When the reaction HCOOH* → HCO* + OH* on Ir(211) precovered with 12.8 F per nm² (1.09 nm² cell) is calculated with harmonic transition-state theory on r2SCAN+rVV10//rev-vdW-DF2 (remark: the same calculation in rev-vdW-DF2 missed its lab check on clean surfaces' barriers; the layer rearranges into a higher form than its reference, and a lower one may exist; the barrier may be too high, as the path starts above the reactants' lowest state), the 300 °C reverse rate constant per site at unit coverages, log10(k/s⁻¹) is 4.2.
When the reaction Ru(EtCp)(dmpd)* → Ru(cyclo[C(CH2CH3)CCHCHCH])(dmpd)* + H* on Ru(10-15) (dmpd: 2,4-dimethylpentadienyl) is calculated with harmonic transition-state theory on rev-vdW-DF2 (remark: this method missed its lab check on barriers; an adsorbate's ring lies on the surface, and has nearly left its metal; the barrier may be far too high, as the path may not begin at the reactant's lowest pose; no saddle, as the path falls straight to the products), the 300 °C reverse rate constant per site at unit coverages, log10(k/s⁻¹) is -4.5.
We ran harmonic transition-state theory on rev-vdW-DF2 on Al(C$_{2}$H$_{5}$)$_{3}$F* → Al(C$_{2}$H$_{5}$)$_{3}$* + F* on Al/Ru-terminated RuAl(110) (remark: this method missed its lab check on barriers) and found that its 300 °C reverse rate constant per site at unit coverages, log10(k/s⁻¹) is 11.6.
We ran harmonic transition-state theory on r2SCAN+rVV10//rev-vdW-DF2 on the reaction RhCp(CO)2* + H* → Rh(CO)2* + CpH* on Rh(111) (remark: the same calculation in rev-vdW-DF2 missed its lab check on barriers; a ligand is bound by another atom than usual; the path may rise further; only an estimate, as no saddle converged; the slab's lower magnetic state isn't used) and found that its 300 °C reverse rate constant per site at unit coverages, log10(k/s⁻¹) is 7.8.